When Cs2Li2OIBr (space group I4mm) is calculated with HSE06, the volume is 30 Å³/atom. When Sr3In2SnGe (space group Imm2) is calculated with PBEsol, the volume is 31 Å³/atom. When Li2CdGeSe2Te2 (space group Fmm2) (biaxial ε∥ = +1%, (010) plane) is calculated with LDA, the volume is 26 Å³/atom. When LaAuO2 (space group R-3m) is calculated with PBEsol, the volume is 19 Å³/atom. We ran PBEsol on BaMg4O5 (space group C2/m) and found that its volume is 12 Å³/atom. We ran HSE06 on NaSr2AcSe4 (space group P2/m) and found that its volume is 31 Å³/atom. When Nb2GaC (space group R3m) is calculated with HSE06, the volume is 14 Å³/atom. When CaSrSb2As2 (space group Pm) is calculated with r²SCAN, the volume is 28 Å³/atom.